DFT results

Compound & Symmetry & Theory & Result \\
\hline
Sn2TeSe2 & R-3m & r2SCAN+rVV10 & NN Sn–Se separation 2.77 Å; NN Sn–Te separation 3.09 Å \\
Mn2CoPd & P4/mmm, #123 & r2SCAN & NN Mn–Co separation 2.51 Å; NN Mn–Pd separation 2.68 Å \\
Ba2Cu3AuSb4 & P-4m2 & r2SCAN & NN Cu–Sb separation 2.64 Å; NN Au–Sb separation 2.78 Å; NN Ba–Cu separation 3.54 Å \\
Ta3V8Pt & R3m & r2SCAN & d_NN(V–V) 2.45 Å; NN Ta–V separation 2.90 Å; NN V–Pt separation 2.90 Å \\
Rb3MnCl6 & P2_1/c, #14 & r2SCAN+U+rVV10 & NN Mn–Cl separation 2.31 Å; NN Rb–Cl separation 3.09 Å \\
ZrFe5P3 & Pnma, #62 & r2SCAN & NN Fe–P separation 2.19 Å; NN Zr–P separation 2.76 Å \\
Na2Cu3(SeO3)4·4H2O & P2_1/c, #14 & r2SCAN & NN H–O separation 0.98 Å; NN Se–O separation 1.68 Å; NN Cu–O separation 1.94 Å; NN Na–O separation 2.34 Å \\
BaPdZnIn2 & P4/nmm, #129 & r2SCAN & NN Pd–In separation 2.73 Å; NN Zn–In separation 2.80 Å; NN Ba–In separation 3.59 Å \\
V2CuAu & P4mm & r2SCAN & NN V–Cu separation 2.57 Å; d_NN(V–V) 2.67 Å; NN Cu–Au separation 2.68 Å \\
Nb2VRu3 & P4/mmm & r2SCAN & NN V–Ru separation 2.55 Å; NN Nb–Ru separation 2.74 Å \\
Ca5In3 & P-62m, #189 & r2SCAN & NN Ca–In separation 3.33 Å \\
Sc5Au6Al & Immm, #71 & r2SCAN & NN Au–Al separation 2.69 Å; NN Sc–Au separation 2.83 Å \\
BaSrGaGeN & P2_1/m, #11 & r2SCAN+rVV10 & NN Ga–N separation 1.88 Å; NN Ga–Ge separation 2.47 Å; NN Ba–N separation 2.64 Å; NN Sr–N separation 2.72 Å \\
SrZnNi(PO4)2 & P-1, #2 & r2SCAN+U & NN P–O separation 1.51 Å; NN Zn–O separation 1.93 Å; NN Ni–O separation 2.00 Å; NN Sr–O separation 2.53 Å \\
Y3Cu2Ag & P4/mmm, #123 & r2SCAN & NN Y–Cu separation 3.00 Å; NN Y–Ag separation 3.12 Å \\
Ta12MoO33 & C2, #5 & r2SCAN & NN Mo–O separation 1.76 Å; NN Ta–O separation 1.79 Å \\